Computed values

Formula, System, Functional, Remark, Thermochemical onset at 0 K [eV]
the gas-phase dissociative ionization e⁻ + SiMe2(OiPr) → SiMe(OiPr) + CH3⁺ + 2 e⁻, -, CCSD(T)//ωB97X-D3(BJ), not checked against measurements, 11.95
gas-phase dissociative electron attachment e⁻ + AsMe2(NCO) → AsMe2 + NCO⁻, -, B2GP-PLYP-D3(BJ)//ωB97X-D3(BJ), not checked against measurements, 0.02
electron-impact ion-pair dissociation of gas-phase [ZnF2]2 into ZnF2⁺ and ZnF2⁻, -, B2GP-PLYP-D3(BJ)//ωB97X-D3(BJ), not checked against measurements, 14.13
dissociative electron attachment to gas-phase TaO2H yielding TaO2⁻ + H, -, B2GP-PLYP-D3(BJ)//ωB97X-D3(BJ), not checked against measurements, 0.78
gas-phase dissociative electron attachment e⁻ + ZrCpMe → ZrMe + Cp⁻, -, B2GP-PLYP-D3(BJ)//ωB97X-D3(BJ), not checked against measurements; a ground state's spin is unsure; spin-contaminated, 2.91
dissociative electron attachment to gas-phase CoCl2(AsH3) yielding CoCl(AsH3)⁻ + Cl, -, PBE0-D3(BJ)//ωB97X-D3(BJ), not checked against measurements; a ground state's spin is unsure, 3.00
O⁻ production by DEA to gas-phase MoO2ClI with MoOClI as the neutral fragment, -, PBE0-D3(BJ)//ωB97X-D3(BJ), not checked against measurements, 4.46
ionizing collision of an electron with a free Ta(CF3)Cl4 molecule producing Ta(CF3)Cl3 + Cl⁺ + 2e, -, PBE0-D3(BJ)//ωB97X-D3(BJ), not checked against measurements, 16.70
gas-phase dissociative ionization e⁻ + AgCl(PMe3) → Ag(PMe3) + Cl⁺ + 2 e⁻, -, r2SCAN-D4//ωB97X-D3(BJ), not checked against measurements, 17.61
the gas-phase dissociative ionization e⁻ + HfF3Cl → HfF2Cl + F⁺ + 2 e⁻, -, B2GP-PLYP-D3(BJ)//ωB97X-D3(BJ), not checked against measurements, 24.27
the gas-phase dissociative electron attachment e⁻ + SiCl2(NCMe) → SiCl2⁻ + MeCN, NCMe: acetonitrile, PBE0-D3(BJ)//ωB97X-D3(BJ), not checked against measurements, -0.79
dissociative electron attachment to gas-phase InHCl2 yielding InHCl⁻ + Cl, -, PBE0-D3(BJ)//ωB97X-D3(BJ), not checked against measurements, 1.75